Crystal, System, Theory, Remark, ¹⁷O NMR quadrupolar coupling parameter C_Q [MHz], Quadrupolar asymmetry
low-density amorphous InGaZnO4 (5.24 g/cm³), "O atom (neighbours Ga at 1.85 Å (which has 4 O), Ga at 1.85 Å (3 O), In at 2.25 Å (6 O), In at 2.47 Å (6 O); 2.79 Å from the defect) at an O vacancy holding two H (charge 0; as two H on metals; the missing O was bonded to 2 Ga and 1 Zn; nearest metals Ga at 1.9 Å, Zn at 2.1 Å, Ga at 2.2 Å, In at 3.4 Å and Ga at 3.7 Å)", HSE06 on r2SCAN geometries, such values missed their lab check; a learned potential made the glass, -1.91, 0.44